DFT results

an O vacancy with added 2 H near the interface of SiO2 on the polar faces of 4H-SiC, 2.6 Å into the amorphous SiO2 from interface 1, the Si face, (0001), of 4H-SiC against SiO2
functional: hybrid DFT (HSE06)
remark: one site in one model; its rebonding leaves an atom further out short of a bond
net spin moment of the cell at charge +1: 1 μ_B
highest Hirshfeld atomic spin density, on Si, q = +1: 0.58 μ_B

V_N–H complex near the Si3N4/polar GaN interface, 5.1 Å deep in a-Si3N4 on Ga-face GaN (0001), interface 1
functional: hybrid DFT (HSE06)
remark: one site in one model; the passivant doesn't stay bonded at the defect; its rebonding leaves an atom further out short of a bond; its depth differs with its charge
net spin moment of the cell at charge +2: 0.00 μ_B
shortest bond distance from the H atom, to a neighbouring N, charge state +2: 1.019 Å
IAO charge of the H atom, charge state +2: 0.31 e